First-principles data

* SrTiO3 (P4mm, no. 99), on the lattice of BaTiO3: PBEsol lowest optical phonon at the zone centre (negative if imaginary) -116.5 cm⁻¹, mean electronic relative permittivity 5.785, long-wavelength refractive index (mean over directions) 2.405, birefringence (extraordinary less ordinary index) -0.168 [measured: unstrained SrTiO3 (Pm-3m): electronic permittivity = 6.1 (from refractive index squared), refractive index = 2.49 (average index); unstrained SrTiO3 (phase not stated): size of the birefringence = 0.0024 (single crystal, fully 18O-substituted, approximate low-temperature maximum, under 1.40 kV/cm along [110], rotating analyzer)]
* ZrSi (Cmmm, no. 65), on the lattice of TiSi: PBE calculated band gap 0.00 eV [measured: unstrained ZrSi (phase not stated): band gap = 0 eV (metallic, no gap)]
* CsSbI4 (Cmmm, no. 65): PBEsol mean electron mass 0.56 electron masses
* BaSrZr2O6 (Imm2, no. 44): MACE-MPA-0+D3(BJ) (machine-learned potential) volume 14.7 Å³ per atom
* β-Si3N4 (P63/m, no. 176): PBE mean electron mass 0.50 electron masses [measured: Si3N4 (amorphous): electron mass = 0.5 m_e (film, approximate value)]
* fluorite-type Al2Cu, at 10 GPa: EAM (force field) lowest optical phonon at the zone centre (negative if imaginary) 264.2 cm⁻¹
* ScGa3O6 (Cm), +2% biaxial strain in the (001) plane: PBEsol (remark: doubtful) hole mass (harmonic mean over directions) 2.533 m_e
* SnC (R3m, no. 160): PET-OMAD-S (machine-learned potential) (remark: doubtful: it includes the strain energy of another functional's geometry) energy of formation 1.22 eV per atom
* L10 FePt (P4/mmm), +1.5% biaxial strain in the (001) plane, other dimensions held: PBEsol (remark: without LO-TO splitting) top optical phonon 225 cm⁻¹
* Ga3SbBi2 (P3m1): LAK (remark: doubtful) density of states within about 0.2 eV of the Fermi level 0.022 states/eV per atom
* LaAlO3 (Imma, no. 74), +1.2% biaxial strain in the (001) plane: r2SCAN lattice constant a 5.420 Å, lattice constant b 7.656 Å, lattice constant c 5.337 Å, density 6.415 g/cm³, mean distance to the nearest neighbour 2.026 Å, shortest distance from O to its first shell of neighbours 1.908 Å [measured: unstrained LaAlO3 (rhombohedral perovskite, R-3c): density = 6.51 g/cm³]
* L12 MnPd3: r2SCAN density 10.46 g/cm³, mean distance to the nearest neighbour 2.759 Å, lattice constant a 3.902 Å, mean distance from the Pd site to its 12 nearest neighbours 2.759 Å